Ca3SnTe4 (Pm-3m) / PET-OMAD-S (machine-learned potential) (remark: doubtful: the cell and its end members may not have kept one structure) / enthalpy of mixing ΔH_mix from the Fm-3m end members SnTe and CaTe: 3.880 meV per atom